Calculated properties

| crystal | symmetry | case | functional | remark | result |
|---|---|---|---|---|---|
| perovskite cell of 8 SrTiO3 units with 4 of its strontium atoms replaced by barium | - | one quasi-random cell, (001) film at +3% biaxial strain, space group Ama2, pseudocubic axes a ≤ b | r²SCAN+rVV10 | not checked against measurements; for one orientation of the dopants | lattice parameter along the a axis 4.069 Å; b lattice parameter 4.069 Å; c lattice parameter 3.861 Å; Vf.u. 63.92 Å^3; average bond angle at the anions bridging octahedra 170.1 degrees |
| SrIn2 | P63/mmc | - | r2SCAN | - | unit-cell edge length a 5.035 Å; c lattice constant 8.144 Å |